Calculated properties

Within r2SCAN meta-GGA, Cu at the Σ5 (310)[001] symmetric tilt grain boundary in bcc Mo (substituting for Mo, 3.19 solute atoms per nm²) (remark: the solute changed the boundary's structure) is found to have a minimum Cu–Mo separation of 2.50 angstrom, a net Bader charge of the Cu solute atom of -0.57 e and an additional expansion perpendicular to the boundary plane vs. the clean boundary of -0.13 angstrom.